Computed values

RPBE run on O dangling bond (backed by one Si) near the interface of SiO2 on Si(001), 3.8 Å into the amorphous SiO2 from interface 1, total charge 0, reaction: O-H + H′2 → O-H′ + HH′ (remark: one path at one site in one model; the reactants have a lower arrangement; the same calculation in HSE06 missed its lab check) finished: initial-state energy EIS referenced to the isolated neutral passivated dangling bond and H₂(g) = 0.31 eV
HSE06 hybrid DFT run on O dangling bond (backed by one Si) near the interface of SiO2 on the polar faces of 4H-SiC, 3.3 Å into the amorphous SiO2 from interface 1, the Si face, (0001), of 4H-SiC against SiO2, total charge 0, reaction: O-H + H′2 → O-H′ + HH′ (remark: one path at one site in one model; this method missed its lab check) finished: initial-state energy EIS referenced to the isolated neutral passivated dangling bond and H₂(g) = 0.18 eV, transition state (TS) energy with the non-interacting neutral passivated defect and H₂ gas molecule as the reference = 3.30 eV, EFS relative to isolated neutral passivated site + H₂(g) = 0.12 eV
HISS run on silicon dangling bond with two N neighbors and one O neighbor, near the interface between Si(001) and Si₄O₅N₂, 1.9 Å into the amorphous Si4O5N2 from interface 1, total charge 0, reaction: Si-H + H′2 → Si-H′ + HH′ (remark: one path at one site in one model; not checked against measurements) finished: initial-state energy EIS referenced to the isolated neutral passivated dangling bond and H₂(g) = 0.01 eV, transition state (TS) energy with the non-interacting neutral passivated defect and H₂ gas molecule as the reference = 2.93 eV, EFS relative to isolated neutral passivated site + H₂(g) = -0.01 eV